First-principles data

Within r2SCAN+SOC, neutral V$_{\mathrm{Cu}}$ in CuIrSc$_{2}$ in Fm$\bar{3}$m (32-atom cell) is found to have a density of states within about 0.4 eV of the Fermi level of 0.553 states/eV per atom.
Within hybrid DFT (HSE06), Al$_{3}$Co$_{3}$NbTa in P4mm is found to have a density of states within about 0.4 eV of the Fermi level of 0.414 states/eV per atom, a spin polarisation near the Fermi level of 3.74 % and a largest spin moment on one atom of 2.199 μB.
Neutral V$_{\mathrm{Hf}}$ in Ni$_{4}$ZrHf$_{2}$Si$_{4}$ in C2/m (33-atom cell) was studied in DFT (r2SCAN), where its density of states within about 0.4 eV of the Fermi level equals 0.457 states/eV per atom.
Within rMS-RPBEl, Bi$_{\mathrm{Sb}}$ in Cu$_{2}$CaSb$_{2}$O$_{4}$Se$_{2}$ in C2/m (1 in 8) is found to have a density of states within about 0.4 eV of the Fermi level of 0.351 states/eV per atom.
Within DFT-PBEsol, neutral N$_{\mathrm{i}}$ in IrLi$_{2}$Si$_{3}$ in P6$_{3}$/mmc (36-atom cell) is found to have a density of states within about 0.4 eV of the Fermi level of 0.272 states/eV per atom.
Se$_{\mathrm{Te}}$ in AgPd$_{2}$Te$_{4}$ in I4$_{1}$/amd (1 in 16) was studied in SOGGA, where its density of states within about 0.4 eV of the Fermi level equals 0.571 states/eV per atom.
A vanadium substitutional on tungsten in MoW$_{4}$O$_{12}$ in I4/mmm (1 in 8) was studied in DFT (r2SCAN), where its density of states within about 0.4 eV of the Fermi level equals 0.286 states/eV per atom, its spin polarisation near the Fermi level equals 11.87 % and its largest spin moment on one atom equals 1.241 μB.
Neutral V$_{\mathrm{Rh}}$ (site 5 of 5) in Rh$_{5}$W in Amm2 (36-atom cell) was studied in hybrid DFT (HSE06), where its density of states within about 0.4 eV of the Fermi level equals 0.777 states/eV per atom.
PtPd$_{17}$Te$_{12}$ in Amm2 was studied in HISS, where its density of states within about 0.4 eV of the Fermi level equals 0.409 states/eV per atom.
Neutral V$_{\mathrm{Sn}}$ in Sn$_{2}$Ni$_{8}$Sb in Immm (33-atom cell) was studied in BEEF-vdW, where its density of states within about 0.4 eV of the Fermi level equals 0.943 states/eV per atom.
Within r2SCAN+SOC, YPo in Fm-3m is found to have a density of states within about 0.4 eV of the Fermi level of 0.679 states/eV per atom.
In substituting for Ag (13-fold site) in Pd2Ag7 in P-62m (1 in 21) was studied in DFT-PBEsol, where its density of states within about 0.4 eV of the Fermi level equals 0.328 states/eV per atom.
Within hybrid DFT (HSE06), Hf$_{2}$ScCaN$_{4}$ in Imma is found to have a density of states within about 0.4 eV of the Fermi level of 0.143 states/eV per atom.
F$_{\mathrm{O}}$ (next to 1 Bi) in BiLa$_{6}$O$_{12}$ in R$\bar{3}$ (1 in 24) was studied in hybrid DFT (HSE06), where its density of states within about 0.4 eV of the Fermi level equals 0.607 states/eV per atom.
Within DFT-PBEsol, Co$_{\mathrm{Ni}}$ (site 4 of 5) in Zn$_{3}$Ni$_{12}$W in P4/mmm (4.17% Co) is found to have a density of states within about 0.4 eV of the Fermi level of 1.010 states/eV per atom, a spin polarisation near the Fermi level of -28.82 %, a net spin moment of the cell of 5.772 μB and a largest spin moment on one atom of 0.424 μB.
Zn$_{\mathrm{Ge}}$ in Rh$_{6}$LaGe$_{3}$As in P$\bar{6}$m2 (1 in 9) was studied in rev-vdW-DF2, where its density of states within about 0.4 eV of the Fermi level equals 0.419 states/eV per atom.
Within hybrid DFT (HSE06), Cd$_{\mathrm{Au}}$ (next to 10 Au and 2 Sc) in Au$_{5}$Sc in P$\bar{6}$2m (1 in 30) is found to have a density of states within about 0.4 eV of the Fermi level of 0.416 states/eV per atom.
Pd$_{5}$NbSi in Cmmm was studied in HSE12, where its density of states within about 0.4 eV of the Fermi level equals 0.469 states/eV per atom.
Within DFT-PBEsol, Ni$_{\mathrm{Mo}}$ in A15 Mo$_{3}$Si (1 in 24) is found to have a density of states within about 0.4 eV of the Fermi level of 0.543 states/eV per atom.
Within DFT (r2SCAN), Cu$_{\mathrm{Ge}}$ in hexagonal Mn$_{3}$Ge in P6$_{3}$/mmc (1 in 6) is found to have a density of states within about 0.4 eV of the Fermi level of 0.754 states/eV per atom, a spin polarisation near the Fermi level of -41.80 %, a net spin moment of the cell of 64.92 μB and a largest spin moment on one atom of 3.741 μB.
Within DFT (r2SCAN), Se$_{\mathrm{P}}$ (next to 6 Ti) in Ti$_{3}$HfAs$_{2}$P$_{2}$ in P3m1 (1 in 8) is found to have a density of states within about 0.4 eV of the Fermi level of 0.380 states/eV per atom.
A neutral Cr-on-N antisite in Cr3N in P312 (24-atom cell) was studied in r2SCAN+rVV10, where its density of states within about 0.4 eV of the Fermi level equals 0.893 states/eV per atom.
I$_{\mathrm{Te}}$ (site 1 of 3) in Mo$_{2}$Ta$_{2}$Se$_{5}$Te$_{3}$ in P3m1 (1 in 9) was studied in rVV10, where its density of states within about 0.4 eV of the Fermi level equals 0.398 states/eV per atom and its largest spin moment on one atom equals 0.000 μB.
Li$_{\mathrm{Zn}}$ in GaZn$_{2}$La$_{3}$ in P4/mmm (1 in 8) was studied in DFT (r2SCAN), where its density of states within about 0.4 eV of the Fermi level equals 0.866 states/eV per atom.
Ga$_{2}$Ir$_{4}$Ca$_{4}$SiGe in I4mm was studied in r2SCAN+SOC, where its density of states within about 0.4 eV of the Fermi level equals 0.406 states/eV per atom.
Mg3PdAl3Ge2 in P-62m was studied in DFT (r2SCAN), where its density of states within about 0.4 eV of the Fermi level equals 0.216 states/eV per atom.
Cd$_{\mathrm{Ti}}$ in AgTi$_{2}$ in I4/mmm (1 in 18) was studied in DFT (r2SCAN), where its density of states within about 0.4 eV of the Fermi level equals 0.699 states/eV per atom.
Se$_{\mathrm{W}}$ in WAs$_{2}$ in C2/m (1 in 12) was studied in r2SCAN+SOC, where its density of states within about 0.4 eV of the Fermi level equals 0.362 states/eV per atom.
Ni3GeSe4 in Amm2 was studied in DFT-PBEsol, where its density of states within about 0.4 eV of the Fermi level equals 0.781 states/eV per atom.
Re$_{\mathrm{Si}}$ in β1-Ni$_{3}$Si (12.5% Re) was studied in hybrid DFT (HSE06), where its density of states within about 0.4 eV of the Fermi level equals 0.334 states/eV per atom.
Within r2SCAN-L, Mn$_{\mathrm{Cu}}$ (site 1 of 4) in Cu$_{7}$PdPt$_{4}$ in P$\bar{3}$m1 (14.3% Mn) is found to have a density of states within about 0.4 eV of the Fermi level of 0.494 states/eV per atom, a spin polarisation near the Fermi level of -8.55 %, a net spin moment of the cell of 4.228 μB and a largest spin moment on one atom of 3.709 μB.
Within DFT (LDA), Ni$_{2}$Ge in P6$_{3}$/mmc is found to have a density of states within about 0.4 eV of the Fermi level of 0.539 states/eV per atom.